Calculated properties

Compound	Symmetry	Case	Method	Remark	Result
ordered Hf₀.₅Zr₀.₅O₂	P2₁, No. 4	Ta on the Hf site, ordered phase of the alloy	r2SCAN	-	minimum Ta–O interatomic distance in charge state 0 2.00 Å; tantalum displacement from the lattice site in the 0 charge state 0.03 Å; minimum Ta–O interatomic distance in charge state -1 2.08 Å; tantalum displacement from the lattice site in the -1 charge state 0.06 Å; minimum Ta–O interatomic distance in charge state -2 2.05 Å; tantalum displacement from the lattice site in the -2 charge state 0.51 Å
tetragonal lead titanate	P4mm, No. 99	Ta interstitial	r2SCAN	this charge state isn't settled	minimum Ta–O interatomic distance in charge state -1 1.99 Å